[LAK] La on Hf's site in a stack of monoclinic HfO2(010) between TiN(001) electrodes with 3.7 more O per nm², site 2.8 Å from the electrode's outer plane (interface 1), 6 O neighbours, 9.4×10¹³ /cm² (remark: one site in one model; not checked against measurements): formation energy at the electrode Fermi level, referenced to dhcp La and hcp Hf = 0.48 eV
[DFT (PBEsol)] N on O's site in a stack of monoclinic HfO2(001) between Ti3AlC(001) electrodes, interface 1, 1.7 Å from the electrode's outermost plane, site bonded to 2 Hf and 1 Ti, 7.5×10¹³ /cm² (remark: one site in one model; the defect moves or rebonds away from this site; not checked against measurements): formation energy at the metal gate Fermi level, chemical potentials from N2 and O2 molecules = 2.43 eV
[LAK] Si on Hf's site in a stack of monoclinic HfO2(010) between W(110) electrodes, 2.8 Å from the electrode's outer plane at interface 1, at a site bonded to 5 O, 9.4×10¹³ per cm² (remark: one site in one model; includes another atom's leaving its site; far spins add noise; not checked against measurements): formation energy with electrons exchanged at the electrode Fermi level and atoms exchanged with silicon and hcp hafnium = 2.58 eV
[HSE06 hybrid DFT] interstitial H in a stack of monoclinic HfO2(010) between Mo(110) electrodes with 5.6 more O per nm², in monoclinic HfO2, 10.4 Å from the outermost electrode plane at interface 2, 9.4×10¹³ cm⁻² (remark: one site in one model; only one void was searched; not checked against measurements): formation energy at the metal gate Fermi level, chemical potential from H2 molecules = 1.45 eV